Computed values

r²SCAN predicts that tetragonal tin dioxide (P42/mnm, No. 136) (rutile-type structure, uniaxial tension along [100], other stresses relaxed) (remark: past the first instability in r2SCAN) has a distance between the Sn-O neighbours that the load stretches most (at 25% tensile strain) of 2.323 Å, a distance between the Sn-O neighbours that the load stretches most (at 27.5% tensile strain) of 2.367 Å, a distance between the Sn-O neighbours that the load stretches most (at 30% tensile strain) of 2.413 Å, a distance between the Sn-O neighbours that the load stretches most (at 32.5% tensile strain) of 2.459 Å and a distance between the Sn-O neighbours that the load stretches most (at 35% tensile strain) of 2.509 Å.